First-principles data

formula  space group  case  method  remark  result
Mo2IrRh  P4/mmm  +1.6% biaxial strain in the (001) plane  DFT-r2SCAN  -  density of states within about 0.2 eV of the Fermi energy 0.488 states/eV per atom; Fermi velocity averaged over the Fermi surface 7.193 10⁵ m/s; elastic strain energy 12.08 meV per atom; average in-plane stress (tensile positive) 8.390 GPa
Ge₇Sn₃  Imm2, #44  -  AM05+SOC  -  density of states within about 0.2 eV of the Fermi energy 0.064 states/eV per atom
CdZnGe₂Bi₄  I4̄, #82  -  DFT-PBEsol  without LO-TO splitting  highest phonon wavenumber at q = 0 (without LO–TO splitting) 185 cm^-1
SnGeSSe  Pmn2₁, #31  -  rVV10  doubtful  electron effective mass 0.29 m_e
Na₂In₄ICl₅  C2/m, #12  -  PET-OMat-S (machine-learned potential)  doubtful: the cell and its end members may not have kept one structure  enthalpy of mixing ΔH_mix from the Immm end members NaIn₂I₃ and NaIn₂Cl₃ 6.227 meV per atom
BaCdO₂  P3₁21, #152  -  DFT-r2SCAN  -  wavenumber of the lowest-lying optical phonon at the Brillouin zone centre (negative if imaginary) 24.99 cm^-1; average high-frequency dielectric constant 4.090; zero-frequency electronic refractive index (directional average) 2.022; optical birefringence (extraordinary minus ordinary) -0.006
RbIn₂  Imma, #74  same cell size and shape as CsIn₂  DFT-PBEsol  -  density of states within about 0.2 eV of the Fermi energy 0.693 states/eV per atom
Sc₃Te₂Se  P3̄m1, #164  [0001] axis strained uniaxially by -4.5%  optB88-vdW  -  wavenumber of the lowest-lying optical phonon at the Brillouin zone centre (negative if imaginary) 98.92 cm^-1
ScHfN₂  P6₃/mmc, #194  -  DFT-HSE06  -  formation energy -1.9 eV per atom
Cu₂CrS₄  P4̄2m, #111  +1% equibiaxial strain in (001)  rVV10  without LO-TO splitting  highest phonon wavenumber at q = 0 (without LO–TO splitting) 449 cm^-1
Ti₃Mo₅  P4mm, #99  -  DFT-PBEsol  -  mean atomic volume 16 Å3/atom
ZrNi₄Ag  F4̄3m, #216  +2.4% equibiaxial strain in (001)  r2SCAN+SOC  -  mean atomic volume 13 Å3/atom
CsScSe2  R3m  -  PET-OMat-S (machine-learned potential)  -  formation energy -1.6 eV per atom
CuNb₂S₆  P1̄, #2  -  MACE-MPA-0 (machine-learned potential)  -  Voigt–Reuss–Hill shear modulus 15.10 GPa; E_VRH 39.42 GPa; ω_max(Γ) of the simulation cell 364.5 cm^-1; ν (Hill average) 0.306; polycrystalline P-wave velocity 3.822 km s⁻¹; speed of sound (shear waves, polycrystal) 2.022 km s⁻¹
Mg₂GeO₄  Fd3̄m, #227  -  DFT-PBEsol  -  average lattice thermal conductivity at room temperature 32.51 W/(m·K); lattice thermal conductivity (κ_xx + κ_yy + κ_zz)/3 at room temperature with one isotope per element 33.89 W/(m·K)
Sc2MnIr2Sn  P-3m1  -  DFT-HSE06  -  formation energy -0.8 eV per atom
Li₃PSe₄  I4̄2m, #121  -  optPBE-vdW  without LO-TO splitting  highest phonon wavenumber at q = 0 (without LO–TO splitting) 406 cm^-1
HfCoZn  Cmcm, #63  [100] axis strained uniaxially by +0.75%  DFT-PBEsol  -  calculated E_g 0.0 eV
RbHgScF6  P312  -1.2% uniaxial strain along [11-20]  DFT-r2SCAN  -  mean atomic volume 19 Å3/atom
MoSiGe  P3₂12, #153  +1.5% (0001) biaxial strain, out-of-plane dimension fixed  PET-MAD-S 1.6 (machine-learned potential)  without LO-TO splitting  highest phonon wavenumber at q = 0 (without LO–TO splitting) 341 cm^-1
Ba4Sn2SeS7  P1  -  DFT-r2SCAN  -  electron effective mass 0.53 m_e
HfPtNiZn  F4̄3m, #216  -1% equibiaxial strain in (111)  DFT-HSE06  without LO-TO splitting  highest phonon wavenumber at q = 0 (without LO–TO splitting) 174 cm^-1
Ga₃Al₅Sb₈  R3m, #160  -  DFT-PBEsol  -  mean atomic volume 29 Å3/atom
Sr5CaAg4Zn2  C2/m  -  DFT-PBEsol  -  polycrystalline P-wave velocity 3.219 km s⁻¹; speed of sound (shear waves, polycrystal) 1.753 km s⁻¹; Debye temperature from elastic wave velocities 192.9 K
BeCu₂Br₄  I4̄2m, #121  -  PET-OMat-S+D3(BJ) (machine-learned potential)  -  mean atomic volume 23 Å3/atom
CaMgTi4O8  Amm2  -  DFT-HSE06  doubtful: the cells may be in different spin or electronic states, so their differences needn't come from the stated change  enthalpy of mixing ΔH_mix from the Cmcm end members CaTi₂O₄ and MgTi₂O₄ 0.982 meV per atom
Ti₅Ir  Cmmm, #65  -  DFT-r2SCAN  -  mean atomic volume 16 Å3/atom
ZrAuAl  F4̄3m, #216  -  PBEsol+SOC  doubtful: the gap is so narrow that the bands may be inverted  electron effective mass 0.35 m_e
BaCa₂LaIr  P4/mmm, #123  same cell size and shape as BaCa₂LaNi  MS-B86bl  -  density of states within about 0.2 eV of the Fermi energy 0.812 states/eV per atom
Zn₂PbSiSbP₃  P1, #1  -  DFT-PBEsol  -  Voigt–Reuss–Hill shear modulus 34.48 GPa; E_VRH 88.31 GPa; ν (Hill average) 0.281; polycrystalline P-wave velocity 4.633 km s⁻¹; speed of sound (shear waves, polycrystal) 2.559 km s⁻¹; Debye temperature from elastic wave velocities 299.0 K
CaCoAuGe₂  F222, #22  -  DFT-PBEsol  -  net magnetic moment μ 0.3 Bohr magnetons per atom
MgZnPbSnS₄  P2/m, #10  [010] axis strained uniaxially by +1.2%  CHGNet 0.3.0 (machine-learned potential)  without LO-TO splitting  highest phonon wavenumber at q = 0 (without LO–TO splitting) 259 cm^-1